First-principles data

Within rev-vdW-DF2, the reaction HCOOH* → HCOO* + H* on Ru(10-15) precovered with 1.8 PhEt per nm² (1.69 nm² cell, PhEt: ethylbenzene) (remark: not checked against measurements; an adsorbed state may be short-lived) is found to have a ΔE_rxn (species adsorbed separately) of -1.62 eV.
An O atom (bonded to 1 Ga and 2 Zn; 3.71 Å from the defect) at interstitial H (charge +1; as a hydroxyl; nearest metals Zn at 2.3 Å, Zn at 2.3 Å, Ga at 2.4 Å, Zn at 2.5 Å and Ga at 3.0 Å) in amorphous gallium zinc oxide with an atomic Ga:Zn ratio of 1:1 was studied in HSE06 on r²SCAN geometries (remark: such values missed their lab check; a learned potential made the glass), where its ¹⁷O quadrupole coupling constant (C_Q) equals -3.85 MHz.
the intermediate in the aqueous oxidation of the Al-As bond of AlCl2(H2O)-AsH2 (a cluster model of AlAs) by Br2 (3 further explicit waters, etchant at 1 mol/L, multistep oxidation; at this point: with the bond whole and no new group other than water on the metal after the oxidant has split) was studied in B3LYP-D4/C-PCM, where its length of the Al–As bond to the leaving group equals 2.847 Å.
Ba on Ge's site in cristobalite-like GeSe2 (space group I-42d) was studied in r²SCAN+rVV10 (remark: this charge state isn't settled), where its Q_Bader(Ba), q = +2 equals 1.48 e, its Q_Bader(Ba), q = +1 equals 1.47 e, its Q_Bader(Ba), q = 0 equals 1.44 e and its Q_Bader(Ba), q = -2 equals 1.40 e.
Within LAK ΔSCF on r²SCAN geometries, an O atom (of a hydroxyl; neighbours Ga at 2.04 Å (which has 5 O), In at 2.17 Å (5 O), In at 2.49 Å (5 O); H at 1.002 Å; 1.0 Å from the defect) at an O vacancy holding two H (charge +2; as one H on metal and a hydroxyl; the missing O was bonded to 3 In and 1 Ga; nearest metals Ga at 2.0 Å, In at 2.1 Å, In at 2.2 Å, In at 2.4 Å and In at 3.6 Å) in amorphous In-Ga oxide (In:Ga = 3:1) (remark: a learned potential made the glass; without the cell's charged background, about 0.2 eV higher per unit of positive charge) is found to have an O 1s XPS binding energy shift vs. the mean over O atoms in the defect-free film of 1.43 eV.
Within PBEsol ΔSCF on r²SCAN+rVV10 geometries, an F atom (in F3Si; bonded to Si; one of 2 alike) of reacted SiF4 (split into F3Si (on Hf and O) and F (on Hf)) on fluorinated monoclinic HfO2(001), with 7.6 bridging F per nm² (coverage 0.95 per nm²) (remark: its lab check passed, but had no case like this; one of several forms of this termination; the surface is metastable, as it has a lower form; other products may be lower) is found to have an EB(F 1s) (adsorbate-free surface E_vac = 0, calibrated to one experimental line) of 693.18 eV.
Within RPBE at r²SCAN's lattice, a pair made of a nitrogen dopant on an oxygen site and a titanium dopant on a hafnium site in ordered Hf₀.₅Zr₀.₅O₂ (space group Pc) (polar orthorhombic phase, Hf and Zr in alternate (001) planes, charge +3, at a 3-fold site of O, C1 symmetry, local vibrational mode: the only one) (remark: its lab check passed, but had no case like this) is found to have a harmonic wavenumber ν̃ of 922 cm-1.
Within ωB97M-V//ωB97X-D3(BJ), the gas-phase protolysis Pt(acac)2 + CH3CH(CH3)OH → Pt(CH3CH(CH3)O)(acac) + Hacac (Hacac: acetylacetone (enol), acac: acetylacetonate) is found to have an Eckart-barrier tunneling enhancement factor at the highest saddle point at 100 °C of 1, an Eckart-barrier tunneling enhancement factor at the highest saddle point at 200 °C of 1, an Eckart-barrier tunneling enhancement factor at the highest saddle point at 300 °C of 1 and an Eckart-barrier tunneling enhancement factor at the highest saddle point at 400 °C of 1.
Within RPBE + harmonic transition-state theory on rescaled rev-vdW-DF2 geometries and vibrations, inward diffusion of H at the ferromagnetic Co(0001) surface (the most weakly bound atom of an adsorbed layer of 14.7 H atoms/nm² (7 per cell), with the others left on the surface, from its most stable site on the surface to that up to 2.15 Å deep, no tunneling) (remark: not checked against measurements; the saddle leads to a state with another adatom moved) is found to have a decadic logarithm of the 200 °C rate coefficient in s⁻¹ of 5.2, a decadic logarithm of the 300 °C rate coefficient in s⁻¹ of 6.6 and a decadic logarithm of the 400 °C rate coefficient in s⁻¹ of 7.6.
The reaction Si-N + CH3OH → Si-OCH3 + H-N of one molecule with one Si-N bond in SiOCN glass (H atomic fraction 11%, model stoichiometry Si₄₀O₄₀N₁₈C₁₀H₁₄) (cleavage of one typical 1.74 Å bond between the attacked Si (bonded to 2 O, 2 N) and N (bonded to 3 Si, at 107° and 124° to the cleaved bond)) was studied in r²SCAN+rVV10 (remark: not checked against measurements; the glass is a bond-switching model), where its energy of the pre-reaction complex relative to the gas-phase molecule and the bare glass equals -0.78 eV.
solid Fe(C5Me5)(C11H11) (C11H11 has SMILES Cc1ccc(C)[c-]2cccc12) (crystalline molecular solid, P21/c symmetry, primitive-cell Z = 4) was studied in rev-vdW-DF2 (remark: this method missed its lab check on differences between like compounds; this functional's sublimation energies depend on the pseudopotentials), where its E_sub (no ZPE or thermal corrections) equals 122.1 kJ/mol, its ΔH_sub(298 K) estimated as ΔE_static − 2RT equals 117.1 kJ/mol, its rigid-molecule static sublimation energy (in-crystal molecular geometry) equals 125.2 kJ/mol and its monomer relaxation energy E(optimized) − E(crystal geometry) equals -3.1 kJ/mol.
Within optB88-vdW//rev-vdW-DF2, the reaction Ti(N(CH3)2)CpN* → Ti(N(CH3)2)(Cp)* + N* on N/Ti-terminated TiN(100) (remark: the same calculation in rev-vdW-DF2 missed its lab check) is found to have an Ea from the adsorbed reactant of 2.83 eV.
Within r2SCAN, AlP (space group F-43m) (in tension along [100], other stresses relaxed) (remark: past the first instability in r2SCAN) is found to have a lateral strain normal to both the tensile axis and [010] at 32.5% elongation of -5.1 %, a lateral strain normal to both the tensile axis and [010] at 35% elongation of -5.3 %, a lateral strain normal to both the tensile axis and [010] at 37.5% elongation of -6.0 % and a lateral strain normal to both the tensile axis and [010] at 40% elongation of -7.0 %.
the reaction 1/2 [Cu(iPr-amd)]2(g) + 1/2 AlH3(N(CH3)3)(g) → Cu(s) + 1/2 AlH2(iPr-amd)(g) + 1/2 HiPr-amd(g) + 1/2 N(CH3)3(g) (HiPr-amd: N,N'-diisopropylacetamidine, iPr-amd: N,N'-diisopropylacetamidinate) was studied in r²SCAN+rVV10//rev-vdW-DF2 (remark: this method missed its lab check, putting depositions too far uphill), where its reaction energy (electronic) equals -1.02 eV, its thermodynamic driving force as ΔG of reaction at 200 °C, each gas at 1 bar equals -1.48 eV, its thermodynamic driving force as ΔG of reaction at 300 °C, each gas at 1 bar equals -1.58 eV and its thermodynamic driving force as ΔG of reaction at 400 °C, each gas at 1 bar equals -1.68 eV.
Within LAK on r²SCAN geometries, AlP (F-43m) with Si on 3.12% of the P sites (7.6×10²⁰ cm⁻³) (periodic array of neutral dopants, at the undoped r2SCAN lattice, site symmetry -43m, no spin-orbit coupling) (remark: not checked against measurements; another form is close in energy, and other methods may prefer it; its carriers are neither clearly free nor bound; the valence band edge is ill-defined) is found to have a calculated center of gravity of the majority-spin in-gap impurity band relative to the valence-band maximum of 0.11 eV, a calculated minimum energy E_min of the impurity-derived majority-spin gap states (vs. VBM) of 0.00 eV, a calculated E_top − E_VBM of the majority-spin in-gap impurity band of 0.21 eV, an electron filling of the in-gap majority-spin dopant band of 99 %, a degree of localisation on Si of the majority-spin impurity band in the gap of 17 % and a contribution from the neighbours of Si to the impurity band in the band gap (majority spin) of 12 %.
Within PBEsol on HSE06 geometries, vanadium (V, which isn't a vacancy) on Hf's site in HfSiO4 (space group I41/amd) (charge -2, spin 3/2, about C2v symmetry, nucleus: O with 1 Si at 1.59 Å and 1 Hf at 2.00 Å, 2.74 Å from the atom with the most spin, mean of 2 alike) is found to have an a_iso(¹⁷O) of -7.14 MHz, an electron–nuclear dipolar coupling constant T for ¹⁷O (A∥ = A_iso + 2T) of -0.91 MHz, a CQ(¹⁷O) of -3.31 MHz and an atomic spin population (Voronoi partitioning) of 0.025 electrons.
The etch step *RhF3 + *F → RhF4(g) (the Rh is an adatom, and takes F from the terrace) on Rh(111) + 1.0 F nm⁻² (terrace) (lateral cell area of 0.99 nm²) was studied in RPBE//r²SCAN+rVV10 (remark: not checked against measurements; its electronic state is in doubt; r2SCAN+rVV10's magnetism here may be an artefact; the initial surface has a lower form), where its ΔEr for forming the adsorbed products, before they desorb equals -0.01 eV and its ΔEr to the lowest-energy adsorbed product found equals -0.17 eV.
Within r²SCAN+rVV10, a short-circuited TiN(111)/Al₀.₆₇Sc₀.₃₃N(0001)/TiN(111) capacitor with a wurtzite film and Ti-terminated electrodes (8 cation planes thick, ordered alloy with zigzag chains of the rarer cation, rock-salt TiN strained to fit the film, single domain, with 1/3 O added for each outermost cation at its top interface, polarized away from the top interface, planes counted from the interface that the polarization points away from) (remark: not checked against measurements; the electrode is strained by up to 5.6%; an interface reacted) is found to have an out-of-plane component of the cation–anion relative polar displacement for cation layer 7 of 0.55 Å and an out-of-plane component of the cation–anion relative polar displacement for cation layer 8 of 0.59 Å.
An ordered monolayer of the carboxylic acid C13H10O2 (R-COOH → RCOO* + H*, R = biphenyl-4-yl, H* on a surface anion) on bare wurtzite ZnO(10-10) (3.98 molecules per nm², 2 per cell) was studied in optB88-vdW on rev-vdW-DF2 geometries (remark: this kind of calculation missed its lab check; such changes were mostly too negative), where its work function change upon coating (vacuum level shift, no band bending) equals -1.29 eV.
gaseous Te(SMe)2 (name: bis(methanethiolato)tellurium) was studied in binary-encounter-Bethe (BEB) theory on G0W0 levels//ωB97X-D3(BJ) (remark: not checked against measurements), where its electron-impact ionisation rate coefficient for Maxwellian electrons at kT = 2 eV equals 1.3e-15 m³/s, its electron-impact ionisation rate coefficient for Maxwellian electrons at kT = 3 eV equals 7.9e-15 m³/s, its electron-impact ionisation rate coefficient for Maxwellian electrons at kT = 5 eV equals 4.1e-14 m³/s and its electron-impact ionisation rate coefficient for Maxwellian electrons at kT = 10 eV equals 1.8e-13 m³/s.
A tin dopant on a phosphorus site in ordered In₀.₅Al₀.₅P (space group P-4m2) was studied in HSE06 (remark: not checked against measurements), where its (+1/0) level relative to the valence band maximum equals 0.48 eV, its (+1/0) level's depth below the conduction band minimum equals 1.79 eV, its (0/−1) level relative to the valence band maximum equals 0.90 eV and its (0/−1) level's depth below the conduction band minimum equals 1.36 eV.
Within HSE06-D3(BJ) on r²SCAN+rVV10 geometries, a bilayer of BiTeBr (Te-Bi-Br from the bottom) midway between AbC AbC and AbC BcA stacking (stacking listed bottom to top, anions in uppercase) (remark: not checked against measurements; sensitive to the layer spacing, which this method didn't relax) is found to have an energy difference ΔE from the AbC AbC configuration of 38.98 meV per unit cell.
Within r²SCAN ΔSCF on r²SCAN+rVV10 geometries, a C atom (in C6H14N; bonded to H, N and 2 C; one of 2 alike) of the adsorbed product of the step SiH3(NiPr2) → SiH3* + NiPr2* on pristine aluminum (111) substrate (0.91 nm⁻² coverage) (remark: its lab check passed, but had no case like this; the product may have lower forms) is found to have a C 1s core-level binding energy (CLBE, Fermi-level reference, aligned to one measured peak) of 285.47 eV.
Within PBEsol ΔSCF on r²SCAN+rVV10 geometries, a C atom (in C16H41HfN4; bonded to 3 H and C; one of 8 alike) of reacted Hf(NEt2)4 (turned into C16H41HfN4 (with H from the slab, on O)) on Si(100)-(2×1):H,OH with one of each on every dimer and all OH along the same edge of the row (0.42 nm⁻² coverage) (remark: not checked against measurements; the surface is metastable, as it has a lower form; other products may be lower) is found to have a core-level C 1s binding-energy shift (relative to C bonded to 3 H and C in gaseous Hf(NEt2)4) of -0.40 eV.